First-principles data

* HfSn$_4$S$_3$Se$_7$ [P3m1]: rVV10 wavenumber of the lowest-lying optical phonon at the Brillouin zone centre (negative if imaginary) 13.11 cm⁻¹
* ordered MgLaAgSi$_{0.5}$Ge$_{1.5}$ [C2]: r2SCAN E$_{form}$ -0.56 eV/atom
* CdGeN2 [I-42d]: TASK calculated E$_g$ 1.76 eV
* Ti2FeIr2PdAl2 [P-4m2], -1% biaxial strain in the (001) plane: PBEsol (remark: without LO-TO splitting) top zone-centre optical mode 361 cm⁻¹
* InGa$_3$NP$_2$As [Pmm2], +3% biaxial strain in (001), no Poisson relaxation: PBEsol ΔE vs. the undeformed cell 20.11 meV/atom, mean in-plane stress (negative in compression) 5.187 GPa
* ordered Al$_{0.5}$In$_{0.5}$NbO$_4$ [Cm]: PET-OMAD-S (machine-learned potential) K$_0$ 165 GPa
* aluminum vanadate [Fd$\bar{3}$m]: GW (G₀W₀@r2SCAN) calculated E$_g$ 5.07 eV
* W$_3$V [P4/mmm]: PET-OMAD-S (machine-learned potential) Hill shear modulus 103.4 GPa, Young's modulus E in the Hill approximation 274.8 GPa, stiffness matrix element C11 404.0 GPa, stiffness matrix element C12 194.5 GPa, stiffness matrix element C13 198.1 GPa, stiffness matrix element C33 414.2 GPa
* ordered CdGe$_{0.5}$Si$_{0.5}$N$_2$ [I$\bar{4}$]: AFQMC crystal binding energy relative to isolated atoms 4.220 eV/atom
* TiAuZn [P6$_3$/mmc]: PBEsol (remark: without LO-TO splitting) top zone-centre optical mode 259 cm⁻¹
* Ba2VO4 [I4/mmm], +2% biaxial strain in the (100) plane: r2SCAN (remark: without LO-TO splitting) top zone-centre optical mode 547 cm⁻¹
* Sn$_3$C$_3$Pb$_2$ [R3m]: PBEsol atomic volume 21.4 Å^3/atom